Computed values

an extra Al atom in amorphous MgSiO3 (charge +3, mean over cells) was studied in r2SCAN meta-GGA (remark: a learned potential made the glass), where its Bader charge of Al in the initial-state minimum before the hop equals 2.59 e, its total spin magnetic moment at the initial NEB endpoint equals 0 Bohr magnetons, its nearest-neighbor distance of Al in the initial state of migration equals 1.76 Å and its strain energy of the amorphous host at the initial state of the hop equals 7.84 eV.
Within r2SCAN on r2SCAN+rVV10 geometries, a Si atom (in Cl5Si2; bonded to 2 Cl and Si, and to 2 O of the surface) of the adsorbed product of the step O-H* + Si2Cl6 → O-Si(SiCl3)Cl2* + HCl (SiCl3 = trichlorosilyl) on hydroxylated monoclinic HfO2(-111) surface (2.3 terminal OH/nm², 2.3 bridging OH/nm²) (coverage 0.76 per nm²) (remark: the product may have lower forms) is found to have a Si Bader charge (ground state) of 2.54 e, a final-state partial charge on Si from Bader analysis, including the charge of the core hole of 1.75 e and a Bader electrons gained by the adsorbate upon core-hole creation (overestimates the charge transfer) of 0.44.
Within r2SCAN meta-GGA, a Zn atom (bonded to 3 O; to 4 O without the defect; 2.23 Å from the defect) at interstitial H (charge -1; as a hydroxyl; nearest metals Zn at 2.2 Å, In at 2.4 Å, In at 2.6 Å, In at 2.7 Å and Ga at 3.0 Å) in In-Ga-Zn oxide (amorphous, 3:1:2 metal atomic ratio) (remark: such values missed their lab check; a learned potential made the glass; metals trap two of the electrons, and in HSE06 such forms are almost never as stable as charge +1) is found to have a ⁶⁷Zn NMR quadrupolar coupling parameter C_Q of 21.7 MHz and an asymmetry ηQ of the quadrupole coupling tensor of 0.46.
the reaction Rh(cyclo[CH2CHCHCHCHCH])(EtCp)* → Rh(EtCp)* + cyclo[CH2CHCHCHCHCH]* on Rh(111) was studied in RPBE//rev-vdW-DF2 (remark: an earlier saddle may be higher), where its barrier height from the adsorbed reactant to the transition state equals 0.49 eV.